DFT results

1. AlB2-type NbB2: DFT (LDA) DOS within ~0.2 eV of E_F 0.322 states/eV per atom, mean Fermi speed 8.551 10⁵ m/s
2. Fe4CoGa2 [R-3m]: WC DOS within ~0.2 eV of E_F 0.788 states/eV per atom, spin polarisation near the Fermi level -16.88 %, largest local spin magnetic moment μ_spin 2.138 μ_B
3. Pt5Mn [P4/mmm]: DFT-PBEsol (remark: not the ground state) volume 14.7 Å^3/atom
4. HfSHCl [R3m]: rVV10 E_form -1.42 eV atom⁻¹
5. Sr2IrGe [R3m]: DFT-HSE06 calculated electronic band gap 0.00 eV
6. VCo2 [Immm]: DFT-r2SCAN (remark: doubtful; without LO-TO splitting) top zone-centre optical mode 294 cm-1
7. Rh3Te2 [R32]: mBEEF E_form -0.38 eV atom⁻¹
8. Ni4InSn2Sb [I4/mmm]: DFT-PBEsol E_form 0.07 eV atom⁻¹